Computed values

O vacancy at the 180° domain boundary on the (010) plane in polar Pca2₁ Hf₀.₅Zr₀.₅O₂, with the tetragonal pattern kept and the polar layers in register, cations ordered in planes that alternate along c, at -1% biaxial strain across the polar axis, charge 0, defect at (0.25, 0.75, 0.25) of the non-polar parent's cell, 3-fold O site, one defect per 53 Å² of wall, wall moving with oxygen staying in its cation tetrahedron / PBEsol on r2SCAN+rVV10 geometries (remark: not checked against measurements) / domain-wall motion barrier without the defect, for the same wall area 0.080 eV